First-principles data

Task: estimate the GFN1-xTB (tight binding) result for Ru9Pt in #187.
Answer: C44 34.44 GPa, ν (Hill average) 0.324, isotropic aggregate V_P 4.785 km s⁻¹, polycrystalline shear wave velocity 2.441 km s⁻¹ and Θ_D (elastic) 333.4 K